First-principles data

the reaction CH3CH* → CH2CH* + H* on Cu(111) / r2SCAN+rVV10//rev-vdW-DF2 (remark: not checked against measurements) / energy change of the surface reaction, each species adsorbed on its own: -0.01 eV
gas-phase abstraction Ni(tmeda)Cl2 + OH → Ni(CH3N(CH3)CH2CHN(CH3)CH3)Cl2 + H2O, tmeda: tetramethylethylenediamine / PBE0-D3(BJ)//ωB97X-D3(BJ) (remark: the same calculation in ωB97M-V missed its lab check on transition metals' reaction enthalpies; spin-contaminated) / ΔH of reaction at 298 K: -129.4 kJ mol⁻¹